Simulation summary

compound; symmetry; case; method; remark; result
TiHf5N6; #10; neutral titanium antisite on the hafnium site (site 3 of 3), 24-atom host supercell, chemical potentials taken from the elemental phases; r2SCAN; doubtful; formation energy 0.04 eV
mitrofanovite Pt3Te4; -; -; HSE06; -; density of states within about 0.4 eV of the Fermi level 0.271 states/eV per atom
InZn2Au2; #127; (1 0 0) surface plane, 11.7 Å thin film; r2SCAN+SOC; -; surface energy 0.76 J/m²
NbRh2Al3; P4/mmm; (110) surface, 10.4 Å film; PET-OMat-S (machine-learned potential); -; surface energy 1.71 J/m²
CaP2O4H4; C2/c; neutral P vacancy, 44-atom cell; rVV10; -; "net spin moment of the cell 1 μB; largest spin moment on one atom 0.142 μB"
In2Ga2TeS3; Fmm2; -; MACE-MPA-0 (machine-learned potential); -; formation energy -0.47 eV per atom
Mg2Nb2O7; P-1; -; HSE06; -; "computed widest gap near the Fermi level 5.115 eV; computed gap between filled and empty levels 5.115 eV"
Zr4Mg3; #139; (1 0 1) surface plane, 9.1 Å thin film; LDA; -; work function 3.68 eV
CuAu-ordered InCuS2; -; tellurium substituting for indium, on 1 of 8 sublattice sites; LDA; -; "net spin moment of the cell 0.988 μB; largest spin moment on one atom 0.351 μB"
PtCaP; #26; (1 1 0) surface plane, 11.5 Å thin film; HISS; -; computed band gap 0.23 eV
WNb2S5Se; #8; neutral tungsten vacancy, 36-atom host supercell, chemical potentials taken from the elemental phases; MACE-MPA-0 (machine-learned potential); doubtful: it includes the strain energy of another functional's geometry; formation energy 4.52 eV
PdCl2; -; 2D sheet; r2SCAN+rVV10; -; ionization energy 6.75 eV
RhNb7; #166; neutral interstitial hydrogen atom, 32-atom supercell; PBEsol; -; density of states within about 0.4 eV of the Fermi level 0.816 states/eV per atom
Sn3Nb2S7Se3; #8; 2D sheet, layer count 1; LDA; -; ionization energy 5.81 eV
BiAu2BaSb; #129; (1 0 0) surface plane, 4.9 Å thin film; PBEsol; -; density of states within about 0.2 eV of the Fermi level 0.282 states/eV per atom
Sc5SiS5; #12; (1 0 0) surface plane, 11.0 Å thin film; r2SCAN; -; surface energy 1.57 J/m²
Sn3S2Se4; #12; 2D sheet, 2-layer slab; LDA; -; ionization energy 6.26 eV
Mn2YSi2; #139; (1 0 0) surface plane, 3.8 Å thin film; vdW-DF-C09; -; "density of states within about 0.2 eV of the Fermi level 0.841 states/eV per atom; largest spin moment on one atom 2.743 μB"
Ga2InAs2Sb; #8; (0 1 0) surface plane, 10.5 Å thin film; r2SCAN+D4; -; ionization energy 5.01 eV
PtTa; #129; (1 1 0) surface plane, 9.4 Å thin film; r2SCAN; -; density of states within about 0.2 eV of the Fermi level 0.743 states/eV per atom
LaSeO3F; #11; (0 1 0) surface plane, 3.7 Å thin film; PBEsol; -; ionization energy 6.17 eV
Ca2LiNSe; #123; neutral interstitial xenon atom, 40-atom supercell; PBEsol; -; largest shift of a host atom 1.850 Å
In8La2Sr3Ba3; #139; -; MS1; doubtful: it includes the strain energy of another functional's geometry; energy of mixing from Sr3LaIn4 and Ba3LaIn4 in the P4/mmm structure 2.429 meV/atom
Mg2SeTe; #123; -; HSEsol; doubtful; hole mass (harmonic mean over directions) 0.353 m_e
MoWTi2S8; #25; neutral sulfur vacancy (next to 2 Mo and 1 Ti), 24-atom supercell; r2SCAN+SOC; -; density of states within about 0.4 eV of the Fermi level 0.409 states/eV per atom
Nb2Sr2O7; #12; -; HSE06; -; formation energy -2.99 eV per atom
Pt2Se3Te; #1; neutral platinum antisite on the tellurium site (site 2 of 2), 36-atom supercell; HSE06+D3(BJ); -; density of states within about 0.4 eV of the Fermi level 0.128 states/eV per atom
Ga2Al2Pd2Sc3; #6; -; r2SCAN; -; formation energy -0.85 eV per atom
IrCeSb; #62; (0 1 0) surface plane, 9.1 Å thin film; MS-B86bl; doubtful: it includes the strain energy of another functional's geometry; surface energy 1.14 J/m²
Ru5Nb2Ti3; #10; (1 1 0) surface plane, 5.6 Å thin film; r2SCAN; -; work function 3.79 eV
Ti3AlO; Cmcm; (110) surface, 8.7 Å film; MS-B86bl; -; work function 3.30 eV
Ba2TaAs3; Cmcm; (100) surface, 19.2 Å film; SG4; doubtful: it includes the strain energy of another functional's geometry; surface energy 0.57 J/m²